Simulation summary

ωB97M-V/SMD//B3LYP-D4 predicts that Si–Si bond breaking by HF attack on SiF3-Si(OH)3 in water (cluster model for Si) (extra explicit waters: 3, etchant: 1 M, mechanism: associative) (remark: this method missed its lab check) has an Eel(product complex) − Eel(separated reactants) of -199.4 kJ/mol.
DFT-HSE06 gives the H_i–Al_Si complex in zircon (ZrSiO4) (charge +1, spin 1/2, about C1 symmetry, nucleus: H with 1 O at 0.98 Å and 1 Zr at 2.53 Å, part of the defect, 2.53 Å from the atom with the most spin) a ¹H Fermi contact coupling of 0.46 MHz, a ¹H anisotropic hyperfine constant b (A∥ = a + 2b) of 3.78 MHz and a Voronoi spin population of the atom of 0.000 electrons.
DFT-r2SCAN gives amorphous WSi2 with one added Re atom (relaxation started from the biggest holes in the network, averaged over sites) (remark: a learned potential made the glass) a net atomic charge of Re at its resting site from Bader analysis of -0.74 e, a Bader volume of Re at its equilibrium site of 18.0 Å3, a magnetic moment on Re at its relaxed site of 0 μ_B and a d_min(Re–X) at rest, X = any neighbouring atom of 2.40 Å.
ωB97M-V/SMD//B3LYP-D4 gives Ge–H bond breaking by F⁻ attack on GeH2(SiH3)-H in water (cluster model for SiGe) (3 additional explicit water molecules, 1 M etchant, direct pathway without adduct formation) (remark: this method missed its lab check) an electronic energy of the transition state relative to the separated reactants (Ge-F forms, Ge-O forms, Ge-H breaks and H transfer) of 124.6 kJ/mol.
r2SCAN+rVV10//rev-vdW-DF2 predicts that C6H6 on Mo(321) with 16.2 preadsorbed O atoms per nm² (periodic surface cell of 1.11 square nanometres) (remark: the same calculation in rev-vdW-DF2 missed its lab check on clean surfaces; it binds differently on the clean surface) has a ΔE_ads relative to the clean surface (positive = weaker adsorption) of 2.12 eV.
ωB97M-V/SMD//B3LYP-D4 gives the attack of the HO2⁻ anion on the Si-N bond of the silicon nitride model cluster Si(NH2)2(OH)-N(SiH3)2 in aqueous solution, cleaving it with the O-O bond of the anion preserved (extra explicit waters: 3, etchant: 1 M, mechanism: associative) (remark: this method missed its lab check) a ΔG of the reactant complex vs. separated reactants (25 °C) of 1.2 kJ/mol, a Gibbs free energy change at 25 °C from the separated reactants to transition state 1 (Si-O bond-forming step) of 49.5 kJ/mol, a ΔG of the first intermediate (adduct) vs. separated reactants at 25 °C of 6.1 kJ/mol, a ΔG(IM2) relative to isolated reactants (adduct, T = 25 °C) of 54.7 kJ/mol, a relative Gibbs energy of TS3 (Si-N scission, 25 °C, separated reactants = 0) of 56.0 kJ/mol and a product-complex free energy at 25 °C, referenced to the free reactants of -26.0 kJ/mol.
LAK on r2SCAN geometries predicts that an O atom (bonded to 1 In, 1 Ga and 2 Zn; 3.09 Å from the defect) at an O vacancy (charge 0; the missing O was bonded to 3 In and 1 Zn; nearest metals In at 1.9 Å, Zn at 1.9 Å, In at 2.1 Å, In at 3.2 Å and Zn at 3.5 Å) in amorphous In-Ga-Zn oxide (In:Ga:Zn = 3:2:1) (remark: such values missed their lab check; a learned potential made the glass; it may ionize in a larger cell) has an oxygen-17 quadrupolar coupling C_Q of 2.21 MHz.
DFT-r2SCAN predicts that F on O's site next to F on O's site in α-quartz GeO2 in P3121 (charge 0) has a Bader charge of one Ge atom 0.4 Å from the defect center of 1.94 e, a Bader charge of one O atom 1.9 Å from the defect center of -1.23 e, a Bader charge of one O atom 2.1 Å from the defect center of -1.24 e, a Bader charge of one Ge atom 2.1 Å from the defect center of 1.94 e, a Bader charge of one O atom 3.3 Å from the defect center of -1.25 e and a Bader charge of one O atom 3.4 Å from the defect center of -1.25 e.
optB88-vdW//rev-vdW-DF2 predicts that RhCl(CO)2 adsorbed on Rh(211) precovered with 7.5 CH3 per nm² (1.07 nm² cell) (remark: the same calculation in rev-vdW-DF2 missed its lab check on clean surfaces; the layer rearranges into a higher form than its reference, and a lower one may exist; an adsorbed state may be short-lived; it may split as it lands) has a ΔE_ads relative to the clean surface (positive = weaker adsorption) of 2.59 eV.
DFT-r2SCAN gives an O atom (bonded to 2 Ga and 1 Zn at 1.84 to 2.04 Å) in a-GaZnO (Ga:Zn = 2:1) (quenched structure 4, no defects) (remark: such values missed their lab check; a learned potential made the glass) an oxygen-17 quadrupolar coupling C_Q of 5.06 MHz and an electric field gradient asymmetry parameter of 0.68.
HISS predicts that Bi_Y in cubic Y2O3 (6-coordinate Y site, mean Y–O bond length 2.28 Å, spin-only moments 1 μB (charge +1) and 0 μB (charge 0)) (remark: one charge is never the lowest (negative U); such values missed their lab check) has a Franck–Condon relaxation energy in charge state +1 after a vertical transition from charge state 0 of 1.10 eV, a Huang–Rhys factor in charge state +1, starting from the geometry of charge state 0 of 19, an effective phonon energy at charge +1, +1/0 configuration coordinate of 55 meV, a Franck–Condon relaxation energy in charge state 0 after a vertical transition from charge state +1 of 1.22 eV, a Huang–Rhys factor in charge state 0, starting from the geometry of charge state +1 of 21 and an effective phonon energy at charge 0, +1/0 configuration coordinate of 54 meV.
r2SCAN ΔSCF gives O on C's site next to Sc on Si's site in 4H-SiC in P63mc (4H polytype, charge +1, on the C site with 4 Si at 1.88 to 1.90 Å and the Si site with 4 C at 1.88 to 1.89 Å, atom: C with 3 Si at 1.83 Å and 1 Sc at 2.09 Å, 2.1 Å from the defect) (remark: such values missed their lab check) a carbon 1s core-electron binding energy minus its value at the same site in the defect-free lattice of -0.60 eV, a C 1s core-level binding energy shift relative to the average over C sites in the perfect crystal of -0.63 eV, an initial-state contribution to the C 1s core-level shift relative to the same site in the perfect crystal of -0.53 eV and a core-hole screening component of the carbon 1s XPS chemical shift vs. the same crystallographic site in the defect-free crystal of -0.07 eV.
DFT-r2SCAN gives a Si dangling bond backed by two Si and one Ge near the interface of the HfO2/SiO2 stack on Si0.75Ge0.25(001) strained to Si (0.4 Å into the Si0.75Ge0.25 from interface 1, the upper (001) face of Si0.75Ge0.25 against SiO2, total charge -1, reaction: Si-H + H in a bond of the channel → bare Si + H2) (remark: one path at one site in one model; the bonds that change differ from those named; the same calculation in HSE06 missed its lab check) a forward activation energy of 0.97 eV, an activation energy of the reverse reaction of 1.28 eV and a reaction energy (negative = exothermic) of -0.31 eV.
CCSD(T)//ωB97X-D3(BJ) gives the gas-phase protolysis SiH2(N(CH3)2)(NH2) + NH3 → SiH(N(CH3)2)(NH2)2 + H2 (remark: the same calculation in ωB97M-V missed its lab check on activation energies) an activation enthalpy at 298 K relative to the separated reactants on the singlet surface of 137.9 kJ/mol.
LAK on r2SCAN geometries predicts that an O atom (bonded to 3 Ga; 3.29 Å from the defect) at an O vacancy with one H 3.9 Å away (charge -1; as H on metal; the missing O was bonded to 2 Ga and 2 Zn; the metals nearest to the vacant site are Ga at 1.4 Å, Ga at 1.7 Å, Ga at 2.1 Å, Ga at 3.0 Å and Ga at 3.6 Å) in a-GaZnO (Ga:Zn = 5:1) (remark: such values missed their lab check; a learned potential made the glass; metals trap two of the electrons) has an oxygen-17 quadrupolar coupling C_Q of 5.03 MHz.
HISS gives an O vacancy with added H and F near the interface of orthorhombic Hf0.5Zr0.5O2(100) on amorphous SiO2 (0.7 Å from interface 1, on the orthorhombic Hf0.5Zr0.5O2 side) (remark: one site in one model; its depth differs with its charge; not checked against measurements) a H + F binding energy vs. free atoms, positive when bound, at fixed charge state 0 of 9.10 eV.
r2SCAN with a full core hole predicts that an O atom (neighbours In at 2.10 Å (which has 5 O), In at 2.15 Å (5 O), In at 2.17 Å (6 O), In at 2.18 Å (6 O)) in non-crystalline In2O3 (defect-free, melt-quenched sample 6, broadened by 1 eV, energy scale aligned to the experimental peak of ZnO) (remark: such values missed their lab check; a learned potential made the glass) has a rising-edge energy at 0.25 Mb in the O K-edge absorption spectrum of 531.86 eV, a centroid energy of the O K-edge absorption spectrum between 528 and 548 eV of 538.61 eV, an energy position of peak 1 of 4 in the O K-edge X-ray absorption near-edge structure of 533.4 eV, an energy of the 2nd of 4 maxima in the oxygen K-edge X-ray absorption spectrum of 538.7 eV, an energy of the 3rd of 4 absorption maxima at the oxygen K edge of 540.8 eV and an E_peak (O K-edge XAS, peak 4 of 4) of 546.3 eV.
rev-vdW-DF2 gives an ordered monolayer of the carboxylic acid C7H5F9O2 (R-COOH → RCOO* + ½ H2, R = 1H,1H,2H,2H-perfluorohexyl) on bare (110)-oriented tantalum surface (3.26 × 10¹⁴ molecules/cm², 1 per cell) (remark: a carboxylate has bent over, and binds through its carbon too) a N_gauche in the tails of 0 per cell, an average number of bonds between adsorbate and surface, Nb of 7 per molecule, a bond length ⟨r(O_mol–Ta_surf)⟩ of 2.13 Å and a bond length ⟨r(C_mol–Ta_surf)⟩ of 2.60 Å.
RPBE on r2SCAN geometries gives Pd on Ta's site in TaC in Fm-3m (remark: not checked against measurements) a defect formation energy of dissolved Pd, chemical potentials fixed by bulk Pd and bulk Ta of 4.57 eV.
harmonic transition-state theory on optB88-vdW//rev-vdW-DF2 predicts that the elementary reaction N2H4* + I* → NH2NH* + HI* on ε-TaN(10-11) with N termination (remark: the same calculation in rev-vdW-DF2 missed its lab check on barriers) has a common logarithm of the rate constant of the forward reaction in s⁻¹ per site, at 200 °C and unit coverages of -2.2, a common logarithm of the rate constant of the forward reaction in s⁻¹ per site, at 300 °C and unit coverages of 0.5, a common logarithm of the rate constant of the forward reaction in s⁻¹ per site, at 400 °C and unit coverages of 2.4 and a log10 of the reverse rate constant in s⁻¹ at 300 °C, per site at unit coverages of 8.1.
ωB97M-V/SMD//B3LYP-D4 gives H3O⁺-assisted hydrolysis of Hf(OH)3–OHf(OH)3 (a cluster mimicking HfO2) at the Hf–O bond in water (hydrolysis reaction, 2 additional explicit waters, etchant concentration 1 mol/L) (remark: this method missed its lab check; the metal has fewer neighbors than in many solids, so may react far more easily than its film; the metal may hold too few waters; ωB97M-V's barriers on metals are below measured ones; forms with a further bridge, which can be much lower, were left out) a gas-phase electronic energy term in the Gibbs free energy barrier ΔG‡ at 25 °C of 63.5 kJ/mol, a continuum solvation contribution to the Gibbs energy of activation at 25 °C of -5.4 kJ/mol, a ΔZPVE term in ΔG‡ (25 °C) of -3.0 kJ/mol, a ΔH‡_thermal (25 °C, excl. ZPE) of -0.8 kJ/mol and a −TΔS contribution to ΔG‡ at 25 °C of 0.4 kJ/mol.
ωB97M-V/SMD//B3LYP-D4 predicts that the aqueous cleavage of the Si-Ge bond of Si(GeH3)(OH)F-GeH3 (a cluster model of SiGe) by F⁻ (3 further explicit waters, etchant at 1 mol/L, associative path) (remark: this method missed its lab check; the change with temperature is unreliable; ωB97M-V's barriers for Ge and SiGe are far above those from measured etch rates) has an effective activation Gibbs energy at 80 °C (maximum rise above the lowest preceding minimum, reactants included) of 36.8 kJ/mol and a log₁₀(k_TST/s⁻¹) per bond (80 °C, [etchant] = 1 M) of 7.4.
RPBE//rev-vdW-DF2 gives HfCp2NCl adsorbed on Hf/N-terminated HfN(100) (remark: the same calculation in rev-vdW-DF2 missed its lab check) an E_form (ref. Hf(s), CH4(g), HCl(g), NH3(g), H2(g)) of 8.61 eV.
rev-vdW-DF2//r2SCAN+rVV10 gives the reaction OH* + phenol → OPh* + H2O (surface group's replacement) on hydroxylated h-La2O3(0001) with 10.0 OH/nm² (1.20 nm² simulation cell) (remark: not checked against measurements; a barrierless path may exist; a higher saddle may lie on the way; the product isn't quite the equation's; the saddle covers only a later part of the step) an activation energy from an intermediate of 0.05 eV, an apparent activation energy (TS relative to the separated reactants) of -1.04 eV and an overall barrier height, largest energy difference between any state and a later, higher one, counting desorption of 0.61 eV.